Calculated properties

According to PBEsol+SOC, cubic Po(311) [Pm3̄m] (d_slab = 8.0 Å) (remark: doubtful: it includes the strain energy of another functional's geometry) has a specific surface energy of 0.33 J/m2. At the SG4 level, tetragonal GaRh₂CaGe(100) [I4mm] (d_slab = 8.3 Å) (remark: doubtful: it includes the strain energy of another functional's geometry) shows a specific surface energy of 1.67 J/m2. According to MS-PBEl, monoclinic Au₃Ag₂Pd₅Mg₂ [C2/m] (remark: doubtful: it includes the strain energy of another functional's geometry) has an enthalpy of formation of -0.37 eV per atom. At the r2SCAN level, a (001) slab of AuPtHf₂ (thickness: approx. 13 Å, indexing: ordered cell, substitution: Sc for outermost Hf) shows an average DOS within approximately ±0.2 eV of the Fermi level of 0.560 states/eV per atom.